[DFT-LDA] ordered WS₁.₅Se₀.₅, two-dimensional structure (remark: doubtful): electron affinity = 3.71 eV
[r²SCAN] Zr₂N (P4₂/mnm, no. 136), uniaxial [001] strain of +2.4%: density of states within about 0.2 eV of the Fermi energy = 0.461 states/eV per atom, energy relative to the unstrained structure = 9.085 meV atom⁻¹, axial stress under uniaxial loading (tensile positive) = 7.496 GPa
[rev-vdW-DF2] ordered Ta₀.₅Nb₀.₅W (F-43m, no. 216): theoretical bandgap = 0.00 eV
[rev-vdW-DF2] NbMoSe₃S (P3m1, no. 156), (0001)-plane biaxial strain: +1.5%: atomic volume = 21.3 Å^3/atom
[GGA-PBE] LiC (Immm, no. 71), (001)-plane biaxial strain: -1%: CBM effective mass = 0.59 m_e
[GGA-PBE] CaGeMoO6 (P312) (remark: doubtful): orientationally averaged effective hole mass (harmonic average) = 2.477 m_e
[RPBE] ScInO₃ (R32, no. 155) (remark: doubtful): orientationally averaged effective hole mass (harmonic average) = 1.549 m_e
[GGA-PBE] SnPS₃ (P2₁/c, no. 14), (001)-plane biaxial strain: +0.75%: energy relative to the unstrained structure = 0.228 meV atom⁻¹, avg. in-plane stress (+ = tension) = 0.242 GPa
[HSE] 4H-GeC (P63mc), +2% biaxial strain in the (0001) plane: theoretical bandgap = 2.95 eV
[r²SCAN] titania (P3₂21, no. 154), (11-20)-plane biaxial strain: +2.4% (remark: doubtful): CBM effective mass = 1.20 m_e [measured: unstrained TiO2 (anatase, I41/amd): electron mass = 1 m_e (single crystal)]
[GGA-PBE] Pb₂HfTiO₆ (Pmm2, no. 25): minimum optical phonon frequency ω_min at the Γ point (imaginary modes negative) = -45.45 cm^-1, average ε∞ = 6.291
[optB86b-vdW] NbMo₃C₂N₂ (P3m1, no. 156): density of states within about 0.2 eV of the Fermi energy = 0.337 states/eV per atom
[AM05] ordered Ge₀.₂₅Si₀.₇₅O₂ (P3, no. 143), (0001)-plane biaxial strain: -2.4%: atomic volume = 15.2 Å^3/atom
[SevenNet-0 (machine-learned potential)] Cu₂InAlO₄ (P-3m1, no. 164): atomic volume = 12.2 Å^3/atom
[GGA-PBEsol] Au2CuInSn4 (P2/m): atomic volume = 22.9 Å^3/atom
[GGA-PBEsol] Ni3AgCuIn (P3m1): heat of formation = 0.04 eV atom⁻¹
[GGA-PBEsol] α-quartz beryllium fluoride, (0001)-plane biaxial strain: -0.75% (remark: without LO-TO splitting): highest-frequency Γ mode without LO–TO splitting = 863 cm^-1
[PET-OMat-S (machine-learned potential)] Fe₆AgSn₄ (R-3m, no. 166): bulk modulus = 85 GPa
[r²SCAN] iron distannide (Fmmm, no. 69), uniaxial [001] strain of +2%: net magnetization = 0.00 Bohr magnetons per atom
[GGA-PBE] TiNbAlC (P-3m1), +1.5% biaxial strain in the (0001) plane, other dimensions held: average nearest-neighbour interatomic distance = 2.352 angstrom, minimum first-shell coordination distance d_min of Nb = 2.191 angstrom, maximum first-shell Nb–neighbour separation r_max = 2.191 angstrom
[PET-OMAD-S+D3(BJ) (machine-learned potential)] RbCa₂AsSe (I-4m2, no. 119): heat of formation = -0.99 eV atom⁻¹
[optB88-vdW] ordered W₀.₇₅Mo₀.₂₅Se₂ (Pmm2, no. 25) (remark: doubtful): CBM effective mass = 0.77 m_e
[rev-vdW-DF2] Si₆C₅Ge (P3m1, no. 156), at 3 gigapascals: density of states within about 0.4 eV of the Fermi energy = 0.140 states/eV per atom
[PET-MAD-S 1.6 (machine-learned potential)] zinc-blende MgSe (F-43m): arithmetic mean of the Voigt and Reuss shear moduli = 17.41 GPa, VRH Young's modulus = 46.50 GPa, elastic modulus C11 = 60.29 GPa, elastic modulus C12 = 40.41 GPa, elastic modulus C44 = 25.34 GPa